Crystal & Space group & Functional & Result \\
\hline
Al2GeS & I-42d, #122 & SG4 & elastic stiffness constant C13 52.68 GPa; elastic stiffness constant C33 101.1 GPa; elastic stiffness constant C44 41.29 GPa; ν_H 0.300; longitudinal acoustic velocity (polycrystalline average) 5.998 km s⁻¹; v_t (polycrystal) 3.208 km s⁻¹ \\
BaSr2Ca3Mg6 & C2/m & DFT (PBEsol) & DOS within ~0.4 eV of E_F 0.870 states/eV per atom; G_VRH 12.50 GPa; Hill-averaged Young's modulus 31.62 GPa; frequency of the highest optical mode at Γ in the computed cell 186.6 cm-1; energy of mixing ΔE_mix (reference states: BaCaMg2 and SrCaMg2, both in space group P4/mmm) 1.849 meV atom⁻¹; ν_H 0.264 \\
TiNbNi & Fmmm, #69 & r2SCAN meta-GGA & DOS within ~0.2 eV of E_F 0.928 states/eV per atom; Drude ħω_p (rms average over x, y and z) 3.130 eV; (ρλ)_avg over directions 13.73 10⁻¹⁶ Ω m² \\
La6Sb2AsTe3 & C2/m, #12 & r2SCAN meta-GGA & DOS within ~0.4 eV of E_F 0.462 states/eV per atom; frequency of the highest optical mode at Γ in the computed cell 154.1 cm-1; energy of mixing ΔE_mix (reference states: La2AsTe and La2SbTe, both in space group P4/mmm) -1.305 meV atom⁻¹ \\